First-principles data

CuPt-ordered In2PAs by DFT (PBE) -> ΔHf -0.24 eV atom⁻¹
Sm2YCdZn4 (space group R-3m), -3% uniaxial strain along [0001] by DFT-LDA -> computed Eg 0.00 eV